We ran r²SCAN+rVV10 on monolayer MoS2 with 2.9 × 10¹⁴ cm⁻² of its sulfur atoms replaced by chlorine (surface unit cell of 1.40 nm²) (remark: from a provisional projection) and found that its Cl-Mo ICOHP (avg.), added Cl attached to 3 Mo is -1.98 eV and its avg. Cl-Mo bond order from ICOBI, added Cl on 3 Mo is 0.32.